DFT results

compound; space group; method; mean distance from the Rh site to its 14 nearest neighbours [Å]
Al5PtCo2Rh2; #12; DFT (PBEsol); 2.722